Computed values

baddeleyite-type HfO2, H_i–N_i center, net spin 1 μB at charge +1 and 0 μB at charge 0, in a metastable form at charge +1
functional: r2SCAN
remark: one charge is never the lowest (negative U)
configuration-coordinate difference ΔQ between the q = +1 and q = 0 equilibrium geometries: 3.72 amu^½ Å
maximum atomic displacement between charge states +1 and 0: 0.38 Å

N dangling bond bonded to two Si, close to the interface of Si3N4 on (001) Si, 0.7 Å into the Si from interface 1
functional: HSE06
remark: one site in one model; this method failed its lab check; includes rebonding
configuration-coordinate difference ΔQ between the +1 and -1 charge states: 7.9 amu^½ Å

alpha-Al2O3 (R-3c), Rh on Al's site, net spin 1 μB at charge -1 and 2 μB at charge -2
functional: HISS
configuration-coordinate difference ΔQ between the q = -1 and q = -2 equilibrium geometries: 2.00 amu^½ Å
maximum atomic displacement between charge states -1 and -2: 0.16 Å

zincblende Si0.5Ge0.5, Pt_Si, an ordered alloy, net spin 1 μB at charge +1 and 2 μB at charge 0
functional: r2SCAN
remark: the same atoms are lower as another defect; the spin is unsure
configuration-coordinate difference ΔQ between the q = +1 and q = 0 equilibrium geometries: 1.64 amu^½ Å
maximum atomic displacement between charge states +1 and 0: 0.07 Å

wurtzite GaN, Sc_Ga–H_i center, net spin 1 μB at charge 0 and 0 μB at charge -1
functional: DD-r2SCAN
remark: one charge is never the lowest (negative U); the pair isn't bound at some charges
configuration-coordinate difference ΔQ between the q = 0 and q = -1 equilibrium geometries: 2.02 amu^½ Å
maximum atomic displacement between charge states 0 and -1: 0.27 Å

beta-Si3N4 (P63/m), Ge on Si's site next to a vacancy of N, on the N site with 3 Si neighbours at a mean 1.73 Å, net spin 0 μB at charge +3 and 1 μB at charge +2
functional: DD-r2SCAN
remark: one charge is never the lowest (negative U)
configuration-coordinate difference ΔQ between the q = +3 and q = +2 equilibrium geometries: 6.12 amu^½ Å
maximum atomic displacement between charge states +3 and +2: 0.69 Å

c-Si, Sn_Si–H_i center, net spin 1 μB at charge 0 and 0 μB at charge -1
functional: DD-r2SCAN
remark: one charge is never the lowest (negative U)
configuration-coordinate difference ΔQ between the q = 0 and q = -1 equilibrium geometries: 1.58 amu^½ Å
maximum atomic displacement between charge states 0 and -1: 0.12 Å

4H-SiC, Cu_Si, on the hexagonal site of Si, net spin 1 μB at charge -2 and 0 μB at charge -3
functional: r2SCAN
configuration-coordinate difference ΔQ between the q = -2 and q = -3 equilibrium geometries: 0.53 amu^½ Å
maximum atomic displacement between charge states -2 and -3: 0.04 Å